fcc iridium, at 1.5 GPa by DFT-PBE => calculated band gap 0.00 eV [expt.: Ir (fcc, Fm-3m) at ambient pressure: band gap = 0 eV (a metal, no gap)]